Simulation summary

When a carbon interstitial defect (C_i) in monoclinic HfO2 (#14) (net spin moment: 1 μB for charge -3, 0 μB for charge -4, metastable defect configuration for charge -3) is calculated with HISS (remark: one charge is never the lowest (negative U); the same atoms are lower as another defect; an unsure charge correction; the host also self-traps holes; such values missed their lab check), the FWHM at 0 K of the luminescence from hole capture by a centre of charge -4 is 0.49 eV.